Computed values

BaPoTeO6 (P312, trigonal) | r2SCAN meta-GGA | density-of-states mass of conduction electrons 1.6 m_e | N_c at 300 K 5.1e+19 per cm³ | energy separation to the next conduction band 0.63 eV | effective hole mass 4.8 m_e | hole DOS mass m_dh 5.9 m_e | valence-band effective DOS at 300 K 3.6e+20 per cm³
Pd2NiSr2 (Immm, orthorhombic) | r2SCAN meta-GGA | average QTAIM charge of Sr 1.29 e | average QTAIM charge of Ni -0.48 e | average QTAIM charge of Pd -1.05 e